Computed values

When TiPdNiAu [I4̄m2] is calculated with PET-OMat-S (machine-learned potential), the elastic constant C44 is 85.79 GPa, the ν_H is 0.343, the longitudinal wave speed c_L in a polycrystal is 4.682 km s⁻¹, the shear sound speed (polycrystalline) is 2.289 km s⁻¹ and the Debye temperature (elastic) is 312.7 K. We ran PET-MAD-S 1.6 (machine-learned potential) on KTaN₂ [I4̄2d] and found that its elastic constant C44 is 17.57 GPa, its ν_H is 0.320, its longitudinal wave speed c_L in a polycrystal is 3.841 km s⁻¹, its shear sound speed (polycrystalline) is 1.975 km s⁻¹ and its Debye temperature (elastic) is 249.1 K. When chalcopyrite MgSiP₂ is calculated with HSE06 hybrid DFT, the elastic constant C44 is 56.74 GPa, the ν_H is 0.295, the longitudinal wave speed c_L in a polycrystal is 7.574 km s⁻¹, the shear sound speed (polycrystalline) is 4.084 km s⁻¹ and the Debye temperature (elastic) is 494.1 K. When Ta₄W₅ [I4/mmm] is calculated with PET-OMAD-S (machine-learned potential), the elastic constant C44 is 79.97 GPa, the ν_H is 0.349, the longitudinal wave speed c_L in a polycrystal is 4.327 km s⁻¹, the shear sound speed (polycrystalline) is 2.082 km s⁻¹ and the Debye temperature (elastic) is 273.8 K. We ran PET-OMat-S (machine-learned potential) on Hf₂FeCu [P4/mmm] and found that its elastic constant C44 is 47.71 GPa, its ν_H is 0.347, its longitudinal wave speed c_L in a polycrystal is 4.010 km s⁻¹, its shear sound speed (polycrystalline) is 1.941 km s⁻¹ and its Debye temperature (elastic) is 256.7 K. When LuCuIn [P6̄2m] is calculated with MACE-MPA-0 (machine-learned potential) (remark: doubtful: the cell is unstable against strain in DFT), the elastic constant C44 is 57.44 GPa, the ν_H is 0.311, the longitudinal wave speed c_L in a polycrystal is 3.631 km s⁻¹, the shear sound speed (polycrystalline) is 1.903 km s⁻¹ and the Debye temperature (elastic) is 232.2 K. We ran SevenNet-0 (machine-learned potential) on AgCu5Zn4 [P4/mmm] and found that its elastic constant C44 is 39.40 GPa and its ν_H is 0.443. We ran MACE-MPA-0 (machine-learned potential) on PtAl₄Ga [P4/mmm] and found that its elastic constant C44 is 54.93 GPa, its ν_H is 0.300, its longitudinal wave speed c_L in a polycrystal is 5.098 km s⁻¹, its shear sound speed (polycrystalline) is 2.724 km s⁻¹ and its Debye temperature (elastic) is 346.4 K. We ran PET-OMat-S+D3(BJ) (machine-learned potential) on MgCd₄S₃Te₂ [I4̄m2] and found that its elastic constant C44 is 18.67 GPa, its ν_H is 0.371, its longitudinal wave speed c_L in a polycrystal is 3.762 km s⁻¹, its shear sound speed (polycrystalline) is 1.702 km s⁻¹ and its Debye temperature (elastic) is 187.3 K. When Zn₅S₂SeTe₂ [I4̄m2] is calculated with MACE-MPA-0 (machine-learned potential), the elastic constant C44 is 30.61 GPa, the ν_H is 0.313, the longitudinal wave speed c_L in a polycrystal is 4.063 km s⁻¹, the shear sound speed (polycrystalline) is 2.122 km s⁻¹ and the Debye temperature (elastic) is 243.0 K. We ran MACE-MPA-0 (machine-learned potential) on FePt₈ [I4/mmm] and found that its elastic constant C44 is 96.77 GPa, its ν_H is 0.368, its longitudinal wave speed c_L in a polycrystal is 4.245 km s⁻¹, its shear sound speed (polycrystalline) is 1.941 km s⁻¹ and its Debye temperature (elastic) is 262.2 K. We ran MACE-MPA-0 (machine-learned potential) on Ru₄Co₇Ni [P3m1] and found that its elastic constant C44 is 91.61 GPa and its ν_H is 0.279. We ran DFT (PBEsol) on NbW₂Mo [F4̄3m] and found that its elastic constant C44 is 108.1 GPa, its ν_H is 0.304, its longitudinal wave speed c_L in a polycrystal is 5.546 km s⁻¹, its shear sound speed (polycrystalline) is 2.944 km s⁻¹ and its Debye temperature (elastic) is 389.1 K. We ran SevenNet-0 (machine-learned potential) on ScIn₂GaO₆ [R3] and found that its elastic constant C44 is 57.41 GPa, its ν_H is 0.339, its longitudinal wave speed c_L in a polycrystal is 6.332 km s⁻¹, its shear sound speed (polycrystalline) is 3.129 km s⁻¹ and its Debye temperature (elastic) is 455.0 K. When SrCaPt₆Ga₄ [P6/mmm] is calculated with DFT (PBEsol), the elastic constant C44 is 64.40 GPa, the largest normal-mode wavenumber at the simulation cell's Brillouin-zone center is 274.1 1/cm, the alloy formation enthalpy from the P6/mmm parent compounds SrPt₃Ga₂ and CaPt₃Ga₂ is 0.913 meV/atom, the ν_H is 0.290, the longitudinal wave speed c_L in a polycrystal is 4.469 km s⁻¹ and the shear sound speed (polycrystalline) is 2.430 km s⁻¹. We ran MACE-MPA-0 (machine-learned potential) on Li₂MgCoF₆ [R3] and found that its elastic constant C44 is 37.22 GPa, its ν_H is 0.254, its longitudinal wave speed c_L in a polycrystal is 5.943 km s⁻¹, its shear sound speed (polycrystalline) is 3.414 km s⁻¹ and its Debye temperature (elastic) is 511.4 K. We ran PET-OMAD-S (machine-learned potential) on Hf₆SnC [R3̄] and found that its elastic constant C44 is 62.49 GPa, its ν_H is 0.270, its longitudinal wave speed c_L in a polycrystal is 3.970 km s⁻¹, its shear sound speed (polycrystalline) is 2.230 km s⁻¹ and its Debye temperature (elastic) is 273.9 K. We ran MACE-MPA-0 (machine-learned potential) on Cr2RhN [R3m] and found that its elastic constant C44 is 104.4 GPa, its ν_H is 0.276, its longitudinal wave speed c_L in a polycrystal is 6.040 km s⁻¹, its shear sound speed (polycrystalline) is 3.362 km s⁻¹ and its Debye temperature (elastic) is 508.6 K. We ran MACE-MPA-0 (machine-learned potential) on BaLaNO [R3m] (remark: doubtful: the cell is unstable against strain in DFT) and found that its elastic constant C44 is 33.28 GPa, its ν_H is 0.289, its longitudinal wave speed c_L in a polycrystal is 4.701 km s⁻¹, its shear sound speed (polycrystalline) is 2.562 km s⁻¹ and its Debye temperature (elastic) is 313.4 K. We ran SevenNet-0 (machine-learned potential) on Y₂TiInN [P4/mmm] and found that its elastic constant C44 is 35.01 GPa and its ν_H is 0.318. We ran PET-MAD-S 1.6 (machine-learned potential) on TaW₂Mo₄ [I4mm] and found that its elastic constant C44 is 94.61 GPa, its ν_H is 0.285, its longitudinal wave speed c_L in a polycrystal is 4.850 km s⁻¹, its shear sound speed (polycrystalline) is 2.659 km s⁻¹ and its Debye temperature (elastic) is 349.4 K. When Ru₃RhPt [P3m1] is calculated with PET-MAD-S 1.6 (machine-learned potential), the elastic constant C44 is 100.0 GPa and the ν_H is 0.304. When LaZrNi₄Ga₂ [P6̄m2] is calculated with PET-OMat-S (machine-learned potential), the elastic constant C44 is 27.83 GPa and the ν_H is 0.337. We ran DFT (PBEsol) on Ag₂HgGeTe₄ [I4̄2m] and found that its elastic constant C44 is 20.52 GPa, its ν_H is 0.367, its longitudinal wave speed c_L in a polycrystal is 3.142 km s⁻¹, its shear sound speed (polycrystalline) is 1.441 km s⁻¹ and its Debye temperature (elastic) is 153.4 K.